First-principles data

Compound & Symmetry & System & Functional & Remark & Fermi-contact hyperfine coupling a for silicon-29 [MHz] & b(²⁹Si) (A∥ = a + 2b) [MHz] \\
\hline
silicon & - & Al$_{Si}$–Se$_{Si}$ complex, charge 0, spin 1/2, about C3v symmetry, nucleus: Si with 4 Si at 2.35 to 2.36 Å, 5.83 Å from the atom with the most spin, mean of 3 alike & hybrid DFT (HSE06) & probably depends on the cell's size; the isotropic part lacks core polarization & -16.2 & -0.28 \\
4H-SiC & P63mc & Cl on C's site next to Ti on Si's site, 4H polytype, charge +2, spin 1/2, on the quasi-cubic site of C and the quasi-cubic site of Si, about Cs symmetry, nucleus: Si with 4 C at 1.85 to 1.94 Å, 2.67 Å from the atom with the most spin, mean of 2 alike & PBEsol on HSE06 geometries & the isotropic part lacks core polarization & -25.9 & -0.66 \\
zincblende Si$_{0.5}$Ge$_{0.5}$ & - & Hg$_{Si}$, an ordered alloy, charge -1, spin 1/2, about Cs symmetry, nucleus: Si with 4 Ge at 2.40 Å, 5.97 Å from the atom with the most spin, mean of 2 alike & r2SCAN on HSE06 geometries & sensitive to the k-mesh; the isotropic part lacks core polarization & -10.5 & -2.16 \\
beta-silicon nitride & - & B$_{Si}$–Mg$_{Si}$ complex, charge 0, spin 1/2, about C1 symmetry, nucleus: Si with 4 N at 1.70 to 1.92 Å, 2.72 Å from the atom with the most spin & hybrid DFT (HSE06) & the isotropic part lacks core polarization & -42.6 & -4.32 \\
alpha-quartz silica & P3$_{2}$21, trigonal & C$_{Si}$–S$_{O}$ complex, charge -1, spin 1/2, about C1 symmetry, nucleus: Si with 4 O at 1.60 to 1.62 Å, 2.92 Å from the atom with the most spin & DD-PBE0 on HSE06 geometries & a lower, rearranged state exists; the isotropic part lacks core polarization & -29.1 & -2.88 \\
θ-alumina & C2/m, monoclinic & Ga$_{Al}$–Si$_{Al}$ complex, charge 0, spin 1/2, on the Al site with 4 O at a mean 1.77 Å and the Al site with 4 O at a mean 1.77 Å, about C1 symmetry, nucleus: Si with 4 O at 1.66 to 1.72 Å, part of the defect and with the most spin & PBEsol on HSE06 geometries & this charge is never the stable one; the isotropic part lacks core polarization & -337 & -19.4 \\
hafnium silicate & I4$_{1}$/amd, tetragonal & Mn$_{Hf}$, charge -2, spin 5/2, about D2d symmetry, nucleus: Si with 4 O at 1.60 to 1.64 Å, 3.61 Å from the atom with the most spin, mean of 4 alike & hybrid DFT (HSE06) & the isotropic part lacks core polarization & -2.22 & -0.40 \\
cubic Y2O3 & Ia-3 & Ca on Y's site next to Si on Y's site, charge -1, spin 1/2, on the Y site with 6 O at a mean 2.28 Å and the Y site with 6 O at a mean 2.28 Å, about C1 symmetry, nucleus: Si with 4 O at 1.66 to 1.70 Å, part of the defect, 3.75 Å from the atom with the most spin & hybrid DFT (HSE06) & this charge is never the stable one; the isotropic part lacks core polarization & -20.1 & -0.72 \\
sinoite (disilicon dinitride oxide) & - & F$_{O}$–F$_{O}$ complex, charge -1, spin 1/2, about Cs symmetry, nucleus: Si with 1 O at 1.64 Å and 3 N at 1.72 to 1.73 Å, 3.03 Å from the atom with the most spin, mean of 2 alike & DD-PBE0 on HSE06 geometries & this charge is never the stable one; the isotropic part lacks core polarization & -27.2 & -1.64 \\
aluminum nitride & - & Si$_{Al}$–V$_{N}$ complex, charge -1, spin 1/2, about Cs symmetry, nucleus: Si with 3 N at 1.83 to 1.87 Å, part of the defect, 2.78 Å from the atom with the most spin & DD-PBE0 on HSE06 geometries & the isotropic part lacks core polarization & 20.7 & -3.19 \\
ZrSiO4 & I41/amd & P on Si's site next to a vacancy of O, charge 0, spin 1/2, about Cs symmetry, nucleus: Si with 4 O at 1.62 to 1.63 Å, 7.3 Å from the atom with the most spin & hybrid DFT (HSE06) & the isotropic part lacks core polarization & -7.07 & -0.45 \\
monoclinic hafnium oxide & - & Si$_{Hf}$–W$_{Hf}$ complex, charge +1, spin 1/2, about C1 symmetry, nucleus: Si with 4 O at 1.64 to 1.71 Å, part of the defect, 3.82 Å from the atom with the most spin & r2SCAN on HSE06 geometries & the isotropic part lacks core polarization & -0.90 & -0.29 \\
α-quartz GeO2 & P3121 & Al on Ge's site next to Si on Ge's site, charge +1, spin 1, about C1 symmetry, nucleus: Si with 4 O at 1.60 to 1.70 Å, part of the defect, 4.53 Å from the atom with the most spin & r2SCAN on HSE06 geometries & the isotropic part lacks core polarization & 13.9 & -0.23 \\